Q: What does r²SCAN+rVV10 give for orthorhombic Hf4Ni4BiSb3 in Amm2, No. 38?
A: The electronic DOS in a window of about ±0.4 eV centered on the Fermi energy is 0.558 states/eV per atom and the energy difference ΔE with respect to the Fmm2 ordered configuration is 2.777 meV atom⁻¹.

Task: estimate the r²SCAN result for B5AlP5As in P3m1 (+1.5% uniaxial strain along [11-20]).
Answer: electronic DOS in a window of about ±0.4 eV centered on the Fermi energy 0.052 states/eV per atom, strain energy per atom 2.637 meV atom⁻¹ and axial stress under uniaxial loading (tensile positive) 4.346 GPa

Q: What does LDA give for V2Mo in P63/mmc (remark: doubtful: the average over energy may be far from the value at the Fermi level itself, and can even change the other way)?
A: The electronic DOS in a window of about ±0.4 eV centered on the Fermi energy is 1.040 states/eV per atom.

Task: estimate the r²SCAN result for orthorhombic TaV2Ni6Hg3 in Cmmm, No. 65.
Answer: electronic DOS in a window of about ±0.4 eV centered on the Fermi energy 0.796 states/eV per atom, polycrystalline shear modulus in the Voigt-Reuss-Hill approximation 55.83 GPa, Hill Young's modulus EH 150.2 GPa, ν (Hill average) 0.345, longitudinal sound speed in the polycrystalline material 4.402 km/s and transverse sound velocity vt of the polycrystalline aggregate 2.139 km/s

Task: estimate the r²SCAN+rVV10 result for Pd2SeS3 in P21.
Answer: electronic DOS in a window of about ±0.4 eV centered on the Fermi energy 0.127 states/eV per atom

Task: estimate the GGA-PBEsol result for monoclinic Au5Ni4 in C2/m, No. 12 (spins alternating (010) planes) (remark: doubtful).
Answer: electronic DOS in a window of about ±0.4 eV centered on the Fermi energy 1.613 states/eV per atom

Q: What does LAK give for trigonal Al3B3N4As2 in P3m1, No. 156 (remark: doubtful: the average over energy may be far from the value at the Fermi level itself, and can even change the other way)?
A: The electronic DOS in a window of about ±0.4 eV centered on the Fermi energy is 0.092 states/eV per atom.

Task: estimate the GGA-PBEsol result for tetragonal Ti8MoWIr6 in I4/mmm, No. 139.
Answer: electronic DOS in a window of about ±0.4 eV centered on the Fermi energy 0.885 states/eV per atom

Task: estimate the LDA result for tetragonal SnTiSe4 in P-42c, No. 112.
Answer: electronic DOS in a window of about ±0.4 eV centered on the Fermi energy 0.260 states/eV per atom

Task: estimate the TM result for orthorhombic ordered PbTe0.5Se0.5 in Ima2, No. 46 (on the lattice of In2TeSe).
Answer: electronic DOS in a window of about ±0.4 eV centered on the Fermi energy 0.331 states/eV per atom

Task: estimate the r²SCAN+rVV10 result for orthorhombic NiPd8In5 in Amm2, No. 38.
Answer: electronic DOS in a window of about ±0.4 eV centered on the Fermi energy 0.428 states/eV per atom

Task: estimate the r²SCAN result for tetragonal Ta2MoPd9 in P4/mmm, No. 123.
Answer: electronic DOS in a window of about ±0.4 eV centered on the Fermi energy 0.660 states/eV per atom, electron spin polarization in an energy window around EF 40.85 % and largest local spin magnetic moment μ_spin 2.602 μB

Q: What does rev-vdW-DF2 give for HfMo3Se2Te6 in P3m1 (-1.2% uniaxial strain along [0001])?
A: The electronic DOS in a window of about ±0.4 eV centered on the Fermi energy is 0.283 states/eV per atom.

Task: estimate the optB86b-vdW result for monoclinic TaW3S5Te3 in Pm, No. 6.
Answer: electronic DOS in a window of about ±0.4 eV centered on the Fermi energy 0.378 states/eV per atom

Task: estimate the HSE12 result for orthorhombic NbPdSi in Pnma, No. 62.
Answer: electronic DOS in a window of about ±0.4 eV centered on the Fermi energy 0.379 states/eV per atom

Q: What does TM give for trigonal NbWCo10 in P312, No. 149 (at 1.5 GPa)?
A: The electronic DOS in a window of about ±0.4 eV centered on the Fermi energy is 1.191 states/eV per atom, the electron spin polarization in an energy window around EF is -43.29 % and the largest local spin magnetic moment μ_spin is 1.333 μB.